First-principles data

Q: What does r2SCAN meta-GGA give for a film of Sn$_{3}$Pt on a-ZrO$_{2}$ (remark: a learned potential made the glass; this method failed a lab check: effective work function on HfO₂)?
A: The metal gate effective work function is 4.26 eV.